Simulation summary

Q: What does PBE0+SOC give for Ba4HIN2 [R-3m, #166] (remark: without LO-TO splitting)?
A: The highest optical phonon frequency at Γ is 716 1/cm.

Q: What does PET-OMAD-S (machine-learned potential) give for SnGeSi [C2/m] (remark: without LO-TO splitting)?
A: The highest optical phonon frequency at Γ is 428 1/cm.

Task: estimate the r2SCAN result for Al2InNP2 [I-4m2, #119] ([100]–[001] shear strain: +2.25%) (remark: without LO-TO splitting).
Answer: highest optical phonon frequency at Γ 498 1/cm

Q: What does PBEsol give for AgCu2SbTe4 [I-42m] (+0.75% biaxial strain in the (110) plane) (remark: without LO-TO splitting)?
A: The highest optical phonon frequency at Γ is 182 1/cm.